Within r2SCAN+rVV10, the reaction AlCl3(g) + H* → AlCl2* + HCl(g) (exchange with a surface group; the molecule's Cl atom bonds to the surface group's H atom, and the rest of the molecule stays on the surface) at a surface N atom on H-covered AlN(000-1) (H on three top atoms in four, 1.00 nm² cell) is found to have a zero-point correction to the reaction energy (from the separated reactants to the separated products) of -0.12 eV.
Within r2SCAN+rVV10, the etch step (*Ge)(*Si)(*SiF)GeF + F2(g) → (*Ge)(*SiF)GeF2 + *SiF (F2 breaking the Ge-Si back bond) on F-covered Si0.5Ge0.5(100) surface (2×1, 1 F on each dimer atom) (initial Ge coordination: F 1.75, Si 2.40, Si 2.47, Ge 2.44 Å, 2.40 Å bond broken, cell area 1.22 nm²) (remark: one random arrangement of the alloy) is found to have a zero-point correction to the reaction energy (from the separated reactants to the product) of 0.06 eV.
Within r2SCAN+rVV10, the reaction GaMe3 → GaMe2* + Me* (dissociative adsorption) on SiO2(0001) (α-quartz, bare, siloxane termination) (computational cell spanning 1.44 nm^2) (remark: another bond may react more easily; may be largely strain) is found to have a zero-point correction to the reaction energy (from the separated reactants to the product) of 0.13 eV.